First-principles data

formula & space group & case & method & remark & magnetic moment [μ_B/atom] \\
\hline
intermetallic Fe$_3$CoPd$_2$Ni$_6$ & P4mm & +0.5% isotropic strain within the (110) plane & HSEsol & - & 1.45 \\
iron silicide (Fe$_{11}$Si) & Cmmm & 3 GPa & r²SCAN & - & 2.30 \\
cubic Laves phase PuAl$_2$ & - & - & r²SCAN & not the ground state & 1.90 \\
C$_4$H$_{12}$CuN$_2$O$_4$ & P2$_1$/c & - & r²SCAN+D3(BJ) & - & 0.04 \\
iron antimonate (FeSbO$_4$) & I4$_1$md & FM ordering & LDA & - & 0.48 \\
barium vanadium oxide (BaV$_4$O$_9$) & Pmmn & - & GGA-PBEsol & - & 0.29 \\
intermetallic Zr$_3$Ti$_2$VCu$_2$ & C2 & - & GGA-PBEsol & - & 0.03 \\
neptunium rhodium germanide (NpRh$_2$Ge$_2$) & I4/mmm & - & HSE & - & 0.86 \\
Au5Mn2Sb & I4/mmm & - & r²SCAN & - & 0.00 \\
chromium diarsenide (CrAs$_2$) & Pnnm & magnetic moments in a 90° spiral & GGA-PBEsol & - & 0.00 \\
MnPt2Sb & I4/mmm & - & LDA & - & 0.94 \\
intermetallic MnAu$_2$Sn & Fm-3m & ε_[111] = +1.5%, uniaxial & MS2 & - & 1.07 \\
Zr2PdMn3Al2 & P3m1 & - & GGA-PBEsol & - & 0.93 \\
cesium lithium iron sulfide (CsLiFeS$_2$) & Cmme & moments aligned in the same direction & r²SCAN & - & 0.80 \\
intermetallic Co$_4$Pd$_3$Ni$_3$ & P3m1 & - & r²SCAN & - & 1.09 \\
thallium manganese tin telluride (Tl$_2$MnSnTe$_4$) & I-42m & -2% isotropic strain within the (001) plane & PBEsol+SOC & - & 0.00 \\